Within HSE06 hybrid DFT, a Si monovacancy near the SiO2/Si(001) interface (model 3) (0.6 Å into the Si from interface 2, at a site bonded to 2 O + 2 Si) (remark: one site in one model) is found to have a total spin magnetic moment (q = 0) of 0.00 μ_B and a shortest O–Si separation across the vacancy, charge state 0 of 1.63 Å.
Within HSE06+D3(BJ), an O vacancy with added N near the interface of amorphous HfO2 on monolayer WSe2 (d_int = 2.0 Å (in a-HfO2, from interface #1)) (remark: one site in one model) is found to have a total spin magnetic moment (q = 0) of 1 μ_B, a shortest interatomic distance from the N atom to a bonded neighbour, Hf, charge state 0 of 2.161 Å, an IAO charge of the N atom, charge state 0 of -0.73 e and a largest Hirshfeld atomic magnetic moment, on N, in charge state 0 of 0.75 μ_B.